r²SCAN run on YRh (space group P63/mmc, #194) finished: ab-plane ρ × λ = 20.40 10⁻¹⁶ Ω m², ρ × λ parallel to the c axis = 18.57 10⁻¹⁶ Ω m²
LDA run on WRu2In (space group P4/mmm, #123) finished: ab-plane ρ × λ = 7.957 10⁻¹⁶ Ω m², ρ × λ parallel to the c axis = 7.436 10⁻¹⁶ Ω m²
BEEF-vdW run on ZnSi3 (space group P-6m2) finished: ab-plane ρ × λ = 4.338 10⁻¹⁶ Ω m², ρ × λ parallel to the c axis = 6.064 10⁻¹⁶ Ω m²
GGA-PBEsol run on HfNiP (space group P-6m2, #187) finished: ab-plane ρ × λ = 11.97 10⁻¹⁶ Ω m², ρ × λ parallel to the c axis = 8.879 10⁻¹⁶ Ω m²
GGA-PBEsol run on CaPdNiP2 (space group I-4m2) finished: ab-plane ρ × λ = 14.50 10⁻¹⁶ Ω m², ρ × λ parallel to the c axis = 9.371 10⁻¹⁶ Ω m², Poisson's ratio ν_H in the Hill approximation = 0.297, polycrystalline longitudinal elastic wave velocity v_l = 5.977 km s⁻¹, S-wave velocity of the polycrystalline material = 3.213 km s⁻¹, Debye temperature derived from elastic moduli = 432.1 K
GGA-PBEsol run on Sn2AsSe (space group R-3m, #166) finished: ab-plane ρ × λ = 9.761 10⁻¹⁶ Ω m², ρ × λ parallel to the c axis = 11.36 10⁻¹⁶ Ω m²
GGA-PBEsol run on La2Zn2GeSn (space group P-6m2, #187) finished: ab-plane ρ × λ = 15.08 10⁻¹⁶ Ω m², ρ × λ parallel to the c axis = 21.69 10⁻¹⁶ Ω m², Poisson's ratio ν_H in the Hill approximation = 0.225, polycrystalline longitudinal elastic wave velocity v_l = 4.478 km s⁻¹, S-wave velocity of the polycrystalline material = 2.668 km s⁻¹, Debye temperature derived from elastic moduli = 305.4 K
GGA-PBEsol run on BaPdGaSi2 (space group I4mm, #107) finished: ab-plane ρ × λ = 20.26 10⁻¹⁶ Ω m², ρ × λ parallel to the c axis = 18.52 10⁻¹⁶ Ω m², Poisson's ratio ν_H in the Hill approximation = 0.268, polycrystalline longitudinal elastic wave velocity v_l = 4.786 km s⁻¹, S-wave velocity of the polycrystalline material = 2.694 km s⁻¹, Debye temperature derived from elastic moduli = 328.6 K
GGA-PBEsol run on TiCu2Sn (space group I4/mmm, #139), fixed TiPd2Sn cell finished: ab-plane ρ × λ = 11.69 10⁻¹⁶ Ω m², ρ × λ parallel to the c axis = 10.99 10⁻¹⁶ Ω m²
r²SCAN run on CdAu2Al (space group P4/mmm, #123) finished: ab-plane ρ × λ = 10.62 10⁻¹⁶ Ω m², ρ × λ parallel to the c axis = 10.57 10⁻¹⁶ Ω m²
GGA-PBEsol run on Hf2ZrCuN (space group P4/mmm) finished: ab-plane ρ × λ = 14.59 10⁻¹⁶ Ω m², ρ × λ parallel to the c axis = 12.93 10⁻¹⁶ Ω m², Poisson's ratio ν_H in the Hill approximation = 0.266, polycrystalline longitudinal elastic wave velocity v_l = 5.222 km s⁻¹, S-wave velocity of the polycrystalline material = 2.949 km s⁻¹, Debye temperature derived from elastic moduli = 384.7 K
GGA-PBEsol run on IrCu2Al (space group I4/mmm, #139), fixed NiCu2Al cell finished: ab-plane ρ × λ = 9.657 10⁻¹⁶ Ω m², ρ × λ parallel to the c axis = 6.346 10⁻¹⁶ Ω m²
GGA-PBEsol run on TaNb2Au3 (space group P4/mmm) finished: ab-plane ρ × λ = 5.471 10⁻¹⁶ Ω m², ρ × λ parallel to the c axis = 16.68 10⁻¹⁶ Ω m², Poisson's ratio ν_H in the Hill approximation = 0.336, polycrystalline longitudinal elastic wave velocity v_l = 4.440 km s⁻¹, S-wave velocity of the polycrystalline material = 2.205 km s⁻¹, Debye temperature derived from elastic moduli = 286.8 K
GGA-PBEsol run on TaAuAl (space group P4/nmm, #129) finished: ab-plane ρ × λ = 10.45 10⁻¹⁶ Ω m², ρ × λ parallel to the c axis = 26.43 10⁻¹⁶ Ω m², Poisson's ratio ν_H in the Hill approximation = 0.347, polycrystalline longitudinal elastic wave velocity v_l = 4.108 km s⁻¹, S-wave velocity of the polycrystalline material = 1.988 km s⁻¹, Debye temperature derived from elastic moduli = 259.8 K
GGA-PBEsol run on La2CuAu (space group R-3m), on the lattice of La2PtAu finished: ab-plane ρ × λ = 19.07 10⁻¹⁶ Ω m², ρ × λ parallel to the c axis = 15.20 10⁻¹⁶ Ω m²
GGA-PBEsol run on WCu2 (space group P6/mmm) finished: ab-plane ρ × λ = 11.39 10⁻¹⁶ Ω m², ρ × λ parallel to the c axis = 6.896 10⁻¹⁶ Ω m²
r²SCAN run on CoB (space group P63/mmc) finished: ab-plane ρ × λ = 19.92 10⁻¹⁶ Ω m², ρ × λ parallel to the c axis = 10.01 10⁻¹⁶ Ω m²
r²SCAN run on Ir2Pt (space group I4/mmm) finished: ab-plane ρ × λ = 4.088 10⁻¹⁶ Ω m², ρ × λ parallel to the c axis = 5.229 10⁻¹⁶ Ω m²
r²SCAN run on Mo2RuNi (space group P4/mmm, #123) finished: ab-plane ρ × λ = 7.504 10⁻¹⁶ Ω m², ρ × λ parallel to the c axis = 7.176 10⁻¹⁶ Ω m²
GGA-PBEsol run on TaZn3 (space group P-6m2, #187), fixed TaAu3 cell finished: ab-plane ρ × λ = 9.287 10⁻¹⁶ Ω m², ρ × λ parallel to the c axis = 22.03 10⁻¹⁶ Ω m²
r²SCAN run on AuAs (space group I4/mmm, #139), fixed AuSb cell finished: ab-plane ρ × λ = 8.280 10⁻¹⁶ Ω m², ρ × λ parallel to the c axis = 107.3 10⁻¹⁶ Ω m²
LDA run on WRu2Ge (space group P4/mmm, #123) finished: ab-plane ρ × λ = 6.614 10⁻¹⁶ Ω m², ρ × λ parallel to the c axis = 10.91 10⁻¹⁶ Ω m²
GGA-PBEsol run on Ta3Nb2Ag (space group P4/mmm, #123) finished: ab-plane ρ × λ = 7.151 10⁻¹⁶ Ω m², ρ × λ parallel to the c axis = 15.45 10⁻¹⁶ Ω m², Poisson's ratio ν_H in the Hill approximation = 0.364, polycrystalline longitudinal elastic wave velocity v_l = 4.422 km s⁻¹, S-wave velocity of the polycrystalline material = 2.046 km s⁻¹, Debye temperature derived from elastic moduli = 264.2 K
GGA-PBEsol run on platinum (Pt) (space group Fm-3m, #225), +1% [001] uniaxial strain finished: ab-plane ρ × λ = 3.433 10⁻¹⁶ Ω m², ρ × λ parallel to the c axis = 3.498 10⁻¹⁶ Ω m², E(ε) − E(0) = 0.790 meV per atom, uniaxial stress σ (positive in tension) = 1.681 GPa
r²SCAN run on IrPd2Zn (space group I4/mmm, #139) finished: ab-plane ρ × λ = 8.218 10⁻¹⁶ Ω m², ρ × λ parallel to the c axis = 16.07 10⁻¹⁶ Ω m²
GGA-PBEsol run on CaNiCu4 (space group P-6m2) finished: ab-plane ρ × λ = 13.98 10⁻¹⁶ Ω m², ρ × λ parallel to the c axis = 12.02 10⁻¹⁶ Ω m², Poisson's ratio ν_H in the Hill approximation = 0.293, polycrystalline longitudinal elastic wave velocity v_l = 5.241 km s⁻¹, S-wave velocity of the polycrystalline material = 2.836 km s⁻¹, Debye temperature derived from elastic moduli = 390.0 K
GGA-PBEsol run on Zr3CN2 (space group P-62m) finished: ab-plane ρ × λ = 15.10 10⁻¹⁶ Ω m², ρ × λ parallel to the c axis = 7.156 10⁻¹⁶ Ω m², Poisson's ratio ν_H in the Hill approximation = 0.318
GGA-PBEsol run on Ti2TaRe3 (space group P3m1, #156) finished: ab-plane ρ × λ = 10.47 10⁻¹⁶ Ω m², ρ × λ parallel to the c axis = 10.65 10⁻¹⁶ Ω m², Poisson's ratio ν_H in the Hill approximation = 0.315, polycrystalline longitudinal elastic wave velocity v_l = 5.188 km s⁻¹, S-wave velocity of the polycrystalline material = 2.698 km s⁻¹, Debye temperature derived from elastic moduli = 363.3 K
r²SCAN run on CaYSn2 (space group P4/mmm) finished: ab-plane ρ × λ = 10.77 10⁻¹⁶ Ω m², ρ × λ parallel to the c axis = 22.18 10⁻¹⁶ Ω m²
r²SCAN run on WNi2Au (space group P4/mmm, #123), fixed WNi2Cu cell finished: ab-plane ρ × λ = 7.260 10⁻¹⁶ Ω m², ρ × λ parallel to the c axis = 10.47 10⁻¹⁶ Ω m²
r²SCAN run on LuAgZn2 (space group R-3m, #166), fixed LaAgZn2 cell finished: ab-plane ρ × λ = 8.945 10⁻¹⁶ Ω m², ρ × λ parallel to the c axis = 13.15 10⁻¹⁶ Ω m²
r²SCAN run on Rh2Cu (space group I4/mmm, #139) finished: ab-plane ρ × λ = 5.230 10⁻¹⁶ Ω m², ρ × λ parallel to the c axis = 5.456 10⁻¹⁶ Ω m²